DFT results

| Crystal | Symmetry | Case | Theory | Remark | Surface energy γ [J/m²] |
|---|---|---|---|---|---|
| Sc4Pd2Al | R-3m | (0001) surface, 7.3 Å film | MS-B86bl | - | 0.95 |
| orthorhombic La2OSe2(100) surface | #36 | 4.2 Å film | LDA | doubtful: it includes the strain energy of another functional's geometry | 0.70 |
| tetragonal Nb8In(110) surface | #139 | 13.9 Å film | PET-OMat-S (machine-learned potential) | - | 2.24 |
| Nb2CrMn | Fm-3m | (110) surface, 6.5 Å film | LDA | doubtful: it includes the strain energy of another functional's geometry | 3.20 |
| Fr3Bi | Fm-3m | (110) surface, 6.6 Å film | PET-MAD-S 1.6 (machine-learned potential) | - | 0.04 |
| orthorhombic ordered Cd0.5Hg0.5S(010) surface | #26 | 21.5 Å film | PET-OMat-S (machine-learned potential) | - | 0.16 |
| Rb2TaCl6 | Fm-3m | (111) surface, 23.0 Å film | PET-MAD-S 1.6 (machine-learned potential) | - | 0.09 |
| CoPTe | P21/c | (010) surface, 5.8 Å film | GGA-PBEsol | - | 1.21 |